Crystal  Space group  Case  Theory  Remark  Result
3C-carborundum  -  $\mathrm{Mg_{Si}}$ center, 3C polytype, charge -1, spin 1/2, about C3v symmetry, nucleus: Si with 4 C at 1.88 to 1.89 Å, 4.59 Å from the atom with the most spin, mean of 3 alike  PBEsol on HSE06 geometries  -  net unpaired spin inside the atomic Voronoi polyhedron 0.006 electrons
β-Si$_3$N$_4$(0001) surface with 6.0 OH groups and 6.0 NH groups per nm²  -  etch step (*N)2Si(OH)2 + H2O(g) → (*N)Si(OH)3 + *NH (H2O breaking the Si-N back bond, with a neighbouring group of the surface as the proton's relay; once the site has reacted with 1 H2O; the site also has a dative bond to *NH2), 1.50 nm² surface cell  r2SCAN+rVV10  includes the relief of any strain from the step before; other bonds change too; the surface is metastable, as it has a lower form  μ$_⊥$(products adsorbed) − μ$_⊥$(initial surface) per cell, positive toward the vacuum 0.42 e Å
amorphous In-Zn oxide (In:Zn = 2:1)  -  O atom (bonded to 4 In; 2.78 Å from the defect) at interstitial H (charge -1; as H on metal; nearest metals In at 1.8 Å, In at 1.8 Å, In at 3.2 Å, In at 3.5 Å and In at 3.6 Å)  r²SCAN  such values missed their lab check; a learned potential made the glass; usually not the lowest form at this charge; includes a lasting rearrangement of the glass  NQCC C_Q for ¹⁷O 3.03 MHz; η$_Q$ 0.82
Ga$_2$O$_3$ with an amorphous structure  -  Ga atom (bonded to 4 O; to 5 O without the defect; 3.62 Å from the defect) at interstitial H (charge -1; as H on metal; nearest metals Ga at 1.6 Å, Ga at 1.8 Å, Ga at 3.3 Å, Ga at 3.3 Å and Ga at 3.4 Å)  LAK on r2SCAN geometries  such values missed their lab check; a learned potential made the glass; usually not the lowest form at this charge  ⁷¹Ga NMR quadrupolar coupling parameter C_Q -24.4 MHz
bare (110) face of In$_{0.5}$Ga$_{0.5}$As  -  O atom (in O2; bonded to O, and to As of the surface) of reacted O3 (split into O2 (on As and Ga) and O (on As and Ga)), θ = 0.69 nm⁻²  r2SCAN ΔSCF on r2SCAN+rVV10 geometries  not checked against measurements; the alloy is an ordered stand-in; other products may be lower; less sure, as electrons probably drifted into a level that the hole pulls down  O 1s binding energy minus that of O bonded to O in gaseous O$_3$ -5.20 eV; final-state term of the O 1s CLS (ref. O bound to O in gas-phase O$_3$) -3.80 eV
non-crystalline In–Ga–Zn oxide with [In]:[Ga]:[Zn] = 2:1:3  -  O atom (bonded to 2 In and 2 Zn; 2.93 Å from the defect) at an O vacancy holding one H (charge +1; as H on metal; the missing O was bonded to 1 In, 1 Ga and 1 Zn; nearest metals Zn at 1.9 Å, In at 2.2 Å, In at 3.0 Å, Zn at 3.1 Å and Zn at 3.1 Å)  r²SCAN  such values missed their lab check; a learned potential made the glass; includes a lasting rearrangement of the glass  NQCC C_Q for ¹⁷O 3.11 MHz; η$_Q$ 0.83
hydroxylated anatase TiO$_2$(001) surface (4.7 terminal OH/nm²)  -  Ti atom (in C8H20N2Ti; bonded to 2 N, and to 2 O of the surface) of the adsorbed product of the step O-H* + O-Ti(NEt2)3* → (O)2Ti(NEt2)2* + HNEt2 (earlier: Ti(NEt2)4 binds at O-H and loses NEt2 as HNEt2), θ = 0.78 nm⁻²  r2SCAN ΔSCF on r2SCAN+rVV10 geometries  not checked against measurements; the real surface's full reconstruction is left out; the product may have lower forms; less sure for a transition metal in a compound  core-level Ti 2p3/2 binding-energy shift (relative to Ti bonded to 4 N in gaseous Ti(NEt2)4) 1.50 eV; initial-state part of the Ti 2p3/2 shift (relative to Ti bonded to 4 N in gaseous Ti(NEt2)4) 2.20 eV; final-state (screening) part of the Ti 2p3/2 shift (relative to Ti bonded to 4 N in gaseous Ti(NEt2)4) -0.70 eV
an extra W atom in hydrogenated amorphous silicon carbide (SiC:H) with 42% H  -  charge +2, Fermi level at mid-gap, mean over cells' lowest sites  PBEsol on r2SCAN geometries  not checked against measurements; the glass is a bond-switching model  dissolution energy relative to bulk W 5.41 eV; solution energy relative to a free W atom -3.74 eV
monoclinic zirconium(IV) oxide  No. 14  $\mathrm{Ge_{Zr}}$-$\mathrm{Si_{Zr}}$, charge -2, C1 symmetry, local vibrational mode: the highest of 3  r²SCAN  the structure may be metastable in r2SCAN  fraction of the mode's kinetic energy localized on the defect's Si atom 0.39; squared amplitude of the normalised mass-weighted eigenvector on one O atom at a distance of 1.64 Å from the defect Si 0.26; squared amplitude of the normalised mass-weighted eigenvector on one O atom at a distance of 1.63 Å from the defect Si 0.21; squared amplitude of the normalised mass-weighted eigenvector on one O atom at a distance of 1.65 Å from the defect Si 0.07
AlN(0001) with 0.75 F per top-layer Al atom  -  surface Al atom (bonded to 3 N and F; 1.8 Å below the adsorbate-free surface's top heavy atom) beside intact adsorbed BCl3, θ = 1.00 nm⁻²  r2SCAN ΔSCF on r2SCAN+rVV10 geometries  its lab check passed, but had no case like this; the slab has an unscreened polarization field; a bond of the surface opens  ΔBE_final(Al 2p3/2) vs. substrate peak 0.28 eV
F-43m 3C-SiC with Se impurities filling 3.12% of the Si sites (N_Se = 1.5×10²¹ cm⁻³)  -  periodic dopant array, charge state q = 0, cell fixed to the undoped r2SCAN lattice, local symmetry -43m, no SOC  LAK on r2SCAN geometries  the same calculation in HSE06 missed its lab check; another form is close in energy, and other methods may prefer it  optical effective mass of the undoped host in the rigid-band approximation at the same electron concentration 0.419 mₑ; unscreened plasmon energy of the undoped host at matched electron density in the rigid-band approximation (RBA) 3.15 eV
amorphous oxide of In and Zn in the atomic ratio 1:5  -  Zn atom (bonded to 4 O; 3.18 Å from the defect) at an O vacancy (charge 0; the missing O was bonded to 1 In and 3 Zn; nearest metals Zn at 1.7 Å, Zn at 1.9 Å, Zn at 2.0 Å, In at 2.6 Å and Zn at 3.1 Å)  r²SCAN  not checked against measurements; a learned potential made the glass; it may ionize in a larger cell; with the core hole its sign may differ  initial-state ΔBE(Zn 1s) vs. the Zn mean in the defect-free film -0.10 eV; Zn 1s binding energy shift without final-state effects, relative to the same atom in the absence of the defect -0.02 eV
θ-aluminum(III) oxide  -  $\mathrm{Hf_{Al}}$-$\mathrm{H_{i}}$, charge -1, Cs symmetry, local vibrational mode: the 2nd highest of 3  HSE06 at r2SCAN's lattice  -  harmonic vibrational frequency (100-site supercell, single k-point) 1469 cm-1
gas-phase dissociative ionization e⁻ + InMe2(SiCl3) → InMe(SiCl3) + CH3⁺ + 2 e⁻  -  -  CCSD(T)//ωB97X-D3(BJ)  not checked against measurements  thermodynamic threshold (T = 0 K) 12.50 eV
amorphous HfO$_2$ surface at a coverage of 6.7 OH per nm²  -  Cl atom (bonded to Nb; Cl-Nb 2.31 Å) of intact adsorbed NbCl5, θ = 0.84 nm⁻²  HSE06 ΔSCF on r2SCAN+rVV10 geometries  its lab check passed, but had no case like this; one small patch, and a learned potential made the glass; a bond of the surface opens  Cl 2p3/2 BE (vs. E$_{vac}$ of the adsorbate-free surface, one-point calibration to experiment) 203.68 eV
amorphous oxide of In and Ga in the atomic ratio 2:1  -  In atom (bonded to 6 O; 3.48 Å from the defect) at interstitial H (charge -1; as a hydroxyl; nearest metals Ga at 2.5 Å, In at 2.6 Å, In at 2.7 Å, Ga at 2.8 Å and In at 3.5 Å)  r²SCAN  such values missed their lab check, which had only other elements; a learned potential made the glass; it may ionize in a larger cell; metals trap two of the electrons, and in HSE06 such forms are almost never as stable as charge +1; the sign means little, as η is near 1  quadrupole coupling constant C_Q of ¹¹⁵In 159 MHz; η$_Q$ 0.99
cubic platinum dialuminide  No. 225  free-standing 3.15 nm thick (100) film, 21-atomic-layer slab with two Al-terminated surfaces  r²SCAN  not checked against measurements  energy ΔE above the bulk crystal at T = 0 K with Al metal as the reservoir for atoms in excess of stoichiometry 0.095 eV atom⁻¹; E$_{excess}$/A$_{nominal}$ at 0 K (surplus atoms vs. metallic Al) 1.40 J/m2
oxo-transfer reaction MoBr$_4$ + N$_2$O → MoOBr$_4$ + N$_2$ in the gas phase  -  -  transition-state theory with Eckart tunneling on ωB97M-V//ωB97X-D3(BJ)  this method missed its lab check on rates; spin-contaminated; needs a change of spin, so may be far slower; a path in another spin may be far faster; a far lower saddle may exist  base-10 logarithm of the high-pressure-limit probability of reaction per collision on the singlet potential energy surface at 100 °C -24.8; base-10 logarithm of the high-pressure-limit probability of reaction per collision on the singlet potential energy surface at 200 °C -20.4; base-10 logarithm of the high-pressure-limit probability of reaction per collision on the singlet potential energy surface at 300 °C -17.5; base-10 logarithm of the high-pressure-limit probability of reaction per collision on the singlet potential energy surface at 400 °C -15.5
aqueous conversion of [Sn(CH2N5)(OH)(H2O)2] (distorted seesaw, singlet, ligand bound by 1 ring N) to [Sn(CH2N5)(OH)(H2O)] (trigonal pyramidal, singlet, ligand bound by 1 ring N)  -  balanced by liquid water; ligand, in any protonation state: 5-aminotetrazolate  ωB97M-V/SMD//B3LYP-D4 with no outer waters  not checked against measurements  standard Gibbs free energy change at 25 °C -0.7 kJ mol⁻¹
hydrogen-terminated silicon (110) surface (one H per topmost atom) after uptake of 1.6 HF per square nanometer  -  recoil ejection of H from the surface, 4.434 eV H recoil perpendicular to and away from the surface, site 0.71 Å below the outermost atom, 1 H–Si surface bond, cell area 1.25 nm², 0 K, one run  r2SCAN molecular dynamics  -  restoring force on H at 1.88 fs 1.65 eV/Å; restoring force on H at 3.95 fs 2.72 eV/Å; restoring force on H at 6.54 fs 2.56 eV/Å; restoring force on H at 10.15 fs 0.95 eV/Å; restoring force on H at 14.98 fs 0.43 eV/Å; restoring force on H at 22.2 fs 0.16 eV/Å
amorphous In-Ga-Zn oxide (In:Ga:Zn = 1:1:4)  -  O atom (bonded to 2 In and 2 Zn; 2.76 Å from the defect) (the higher in coupling of 2 such) at an O vacancy holding two H (charge 0; as two H on metals; the missing O was bonded to 2 In and 2 Zn; nearest metals In at 2.0 Å, Zn at 2.1 Å, Zn at 2.2 Å, In at 2.9 Å and Ga at 3.1 Å)  LAK on r2SCAN geometries  such values missed their lab check; a learned potential made the glass; the sign means little, as η is near 1  NQCC C_Q for ¹⁷O -2.85 MHz
zinc-blende gallium monoarsenide  No. 216  $\mathrm{Pt_{i}}$ center, charge state +1, total spin 1/2, approximate point group C1  PBEsol on HSE06 geometries  -  total arsenic spin population 0.72 electrons; total gallium spin population 0.17 electrons; total platinum spin population 0.12 electrons
Ti diffusion along the Σ5 (001) twist grain boundary in bcc Mo  -  -  r²SCAN  this method missed its lab check  total activation energy for diffusion along [310] 2.57 eV; total activation energy for diffusion along [$\bar{1}$30] 2.57 eV; minimum activation energy over directions, referenced to bulk diffusion -1.99 eV; effective boundary activation energy with segregation, Q$_{gb}$ + E$_{seg}$, minus the bulk activation energy (lowest-Q direction) -1.88 eV
CCHCHCC(a) → CHCHCC(a) + C(a), CoAl(110), Al/Co termination  -  -  harmonic transition-state theory on optB88-vdW//rev-vdW-DF2  the same calculation in rev-vdW-DF2 missed its lab check on barriers  log10 of the reverse rate constant in s⁻¹ at 300 °C, per site at unit coverages 2.7
F transfer from adsorbed SiF$_2$ to the Si/Ti-terminated C54-TiSi$_2$(131) surface (unit cell with a < b < c) to give SiF* and F*  -  -  r2SCAN+rVV10//rev-vdW-DF2  the same calculation in rev-vdW-DF2 missed its lab check  E$_{TS}$ − E$_{IS}$, with the adsorbed reactant as initial state 0.09 eV; E$_a$,app (from the gas-phase reactant) -2.90 eV
non-crystalline In–Ga–Zn oxide with [In]:[Ga]:[Zn] = 5:1:6  -  O atom (bonded to 1 In, 1 Ga and 1 Zn; 2.78 Å from the defect) at an O vacancy holding one H (charge -1; as H on metal; the missing O was bonded to 1 In, 1 Ga and 2 Zn; nearest metals Ga at 1.5 Å, Zn at 1.9 Å, In at 2.0 Å, Zn at 2.7 Å and Zn at 2.8 Å)  r²SCAN  such values missed their lab check; a learned potential made the glass; it may ionize in a larger cell; metals trap two of the electrons, and in HSE06 such forms are almost never as stable as charge +1  NQCC C_Q for ¹⁷O 3.92 MHz; η$_Q$ 0.58
an O vacancy near the interface of amorphous SiO2 on β-Ga2O3(-201)  -  2.9 Å into the β-Ga2O3 from interface 1, total charge 0, reaction: the O vacancy + H2 → 2 H on its cations  HISS  one path at one site in one model; not checked against measurements  initial-state energy, E$_{IS}$, with the lone neutral site and H$_2$ in the gas phase as the energy zero 0.33 eV; apparent reaction barrier measured from the isolated neutral site and gaseous H$_2$ 0.82 eV; formation energy of the final state from the neutral site and gas-phase H$_2$ -0.92 eV
Int2 of Si-Si bond breaking in SiF$_3$-SiH$_2$F by F⁻ in aqueous solution (cluster model of silicon)  -  3 further explicit waters, etchant at 1 mol/L, associative path; at this point: adduct  ωB97M-V/SMD//B3LYP-D4  -  Si-Si Wiberg bond order (bond to the leaving group) 0.81; IAO atomic charge at the Si centre 1.67 e; IAO-derived partial atomic charge on the Si being displaced 0.71 e; Wiberg bond index of the newly formed Si–O bond 0.34
C on Si's site with added H near the interface of pseudomorphic Si0.75Ge0.25 on Si(001)  -  Si$_{0.75}$Ge$_{0.25}$ side of interface 1, d = 3.4 Å  r²SCAN  one site in one model; this method missed its lab check  length of the C-H bond, charge 0 1.121 Å; C-H stretch harmonic vibrational frequency in the 0 charge state 2554 cm-1; anharmonic carbon-hydrogen stretching wavenumber, charge 0 2183 cm-1; harmonic C–deuterium stretch wavenumber, q = 0 1875 cm-1; anharmonic stretch wavenumber of the C-D bond, charge 0 1687 cm-1
the gas-phase dissociative electron attachment e⁻ + HfCl4(NCMe) → HfCl3(NCMe)⁻ + Cl  -  NCMe: acetonitrile  B2GP-PLYP-D3(BJ)//ωB97X-D3(BJ)  not checked against measurements  thermodynamic threshold (T = 0 K) 2.00 eV
the reactant complex of the gas-phase protolysis PtF6 + CH3CH(CH3)OH → Pt(CH3CH(CH3)O)F5 + HF  -  triplet  ωB97X-D3(BJ)  -  r(Pt–F) of the scissile bond 2.02 Å; MBO of the Pt–F bond that breaks in the reaction 0.44; r(H–O) of the scissile bond 1.17 Å; MBO of the H–O bond that breaks in the reaction 0.57; platinum–oxygen distance for the bond that the reaction forms 3.67 Å; platinum-oxygen bond order from Mayer analysis for the bond that the reaction forms 0.00
atomic Cl on the Al-terminated NiAl(100) surface  -  1.5 Cl atoms/nm², most stable site  rev-vdW-DF2  -  maximum displacement of the host atoms 0.16 Å; lattice distortion energy of the host 0.08 eV